Calculated properties

With rev-vdW-DF2, we obtain for CH2CH2OH adsorbed on Ru(0001) precovered with 1.9 (EtCp) per nm² (1.59 nm² cell) a q_ads (Bader) of -0.33 e, a ΔΦ_ads of -0.21 eV and an ω_max of the adsorbate (harmonic) of 3429 1/cm.